DFT results

Si36N22C28H54 model of a-SiCN:H at 39 at% H, reaction Si-CH3 + CH3OH → Si-OCH3 + CH4 of one molecule with one Si-CH3 bond, unreacted molecule next to one representative bond, d(Si–C) = 1.87 Å, attacked Si bound to 1 N + 3 C, leaving C to 3 H + 1 Si, angles to the bond at C = 111°, 111°, 112°; r2SCAN+rVV10 (remark: the glass is a bond-switching model); Bader charge of the attacked Si 2.88 e; Bader charge of the leaving C -0.71 e; Bader charge of the molecule's O -1.20 e; Bader charge of the transferred H 0.61 e
Si27C18O45H54 supercell representing low-k OSG (SiCOH) with 2 terminal methyls per 3 Si, reaction Si-CH3 + H2 → Si-H + CH4 of one molecule with one Si-CH3 bond, before reaction, with the molecule adjacent to one 1.83 Å bond selected for low transition-state energy, the Si under attack bound to 3 O and 1 C, the leaving C to 3 H and 1 Si at 110°, 111° and 113° from the bond; r2SCAN+rVV10 (remark: the glass is a bond-switching model); Bader charge of the attacked Si 3.15 e; Bader charge of the leaving C -0.76 e; Bader charge of the molecule's attacking H 0.00 e; Bader charge of the transferred H 0.00 e